Computed values

We ran PET-OMAD-S (machine-learned potential) on YK2BiSeS3 (Pm) and found that its formation enthalpy is -1.36 eV/atom.

We ran r2SCAN+rVV10 on tetragonal SnPd6Ta (P4/mmm, No. 123) and found that its formation enthalpy is -0.51 eV/atom.

We ran PBEsol+SOC on orthorhombic Fe2CaSi2 (Fmmm, No. 69) and found that its magnetization M is 0.56 Bohr magnetons per atom.

We ran PBEsol on tetragonal Mg2NaCsSb2 (P4mm, No. 99) and found that its formation enthalpy is -0.53 eV/atom.

We ran r²SCAN on VMoIrRh (Pmmm) and found that its formation enthalpy is -0.36 eV/atom.

We ran r²SCAN on orthorhombic HfSc2Te4 (Cmmm, No. 65) (+2% biaxial strain in the (001) plane, other dimensions held) (remark: without LO-TO splitting) and found that its highest phonon wavenumber at q = 0 (without LO–TO splitting) is 205 1/cm.

When CsAuS (Cmcm) is calculated with r2SCAN+rVV10, the formation enthalpy is -0.93 eV/atom.

When monoclinic InLuSe2 (Cm, No. 8) is calculated with r²SCAN, the average distance from the Lu site to its 6 nearest neighbors is 2.814 Å.

When trigonal Hg3Mg3S4Te2 (P3m1, No. 156) is calculated with MACE-MPA-0 (machine-learned potential), the mean atomic volume is 28.9 Å³ per atom.

Experimentally, SnZnP2 (chalcopyrite, I-42d) has a band gap of 1.45 eV (300 K, direct, undoped). We ran HSE06 on rhombohedral SnZnP2 (R3m, No. 160) and found that its computed band gap is 0.47 eV.

We ran PET-OMat-S (machine-learned potential) on rhombohedral SnCdAsSb (R3m, No. 160) (+1.5% uniaxial strain along [0001]) and found that its strain-induced change in total energy is 1.220 meV per atom and its σ (uniaxial, tension positive) is 0.777 GPa.

When monoclinic SnCdLi2Se2Te2 (C2, No. 5) is calculated with TPSS, the mean atomic volume is 29.8 Å³ per atom.

When tetragonal SnInNaO4 (I-4, No. 82) is calculated with SevenNet-l3i5+D3(BJ) (machine-learned potential), the compression modulus is 40 GPa.

When hexagonal ScYCSe (P-6m2, No. 187) is calculated with HSE06, the compression modulus is 114 GPa.

When BiAsSe3 (R3m) (at 3 GPa) is calculated with rVV10, the lowest zone-center optical phonon frequency (negative if imaginary) is 50.38 1/cm.

Experimentally, unstrained MoIr (Pmma) has a band gap of 0 eV (a metal, no gap). We ran PBEsol on B19 MoIr (Pmma) (-3% uniaxial strain along [001]) and found that its computed band gap is 0.00 eV.

We ran mBJ on NaCuC2 (P4/mmm) and found that its hole effective mass m_h* harmonically averaged over directions is 1.832 m_e.

We ran PBEsol on rocksalt CaTe (Fm-3m, No. 225) (-1.2% biaxial strain in the (001) plane) and found that its lowest zone-center optical phonon frequency (negative if imaginary) is 155.8 1/cm, its Tr(κ_L)/3 at 300 K is 11.99 W/mK, its lattice contribution to the thermal conductivity normal to the c axis at 300 K is 13.00 W/mK, its lattice thermal conductivity in the c direction at 300 K is 9.968 W/mK and its average κ_L at 300 K (isotopically pure) is 12.57 W/mK.

When rhombohedral IrCa2B (R3m, No. 160) is calculated with PBEsol (remark: doubtful), the mean magnitude of the group velocity on the Fermi surface is 3.569 10⁵ m/s.

When tetragonal IrTa7 (I4/mmm, No. 139) is calculated with r²SCAN, the formation enthalpy is -0.24 eV/atom.

When tetragonal Al2CuAuSe4 (I-4, No. 82) is calculated with r2SCAN+D3(BJ), the formation enthalpy is -0.63 eV/atom.

We ran TPSS on rhombohedral Zn3RhCa2 (R-3m, No. 166) and found that its formation enthalpy is -0.35 eV/atom.

We ran r²SCAN on cubic HfK2TeO6 (Fm-3m, No. 225) (-2.4% uniaxial strain along [001]) and found that its strain-induced change in total energy is 9.232 meV per atom and its σ (uniaxial, tension positive) is -9.964 GPa.

When orthorhombic AlNb8 (Fmmm, No. 69) is calculated with optB86b-vdW, the D(E) averaged from about 0.2 eV below to about 0.2 eV above E_F is 1.007 states/eV per atom.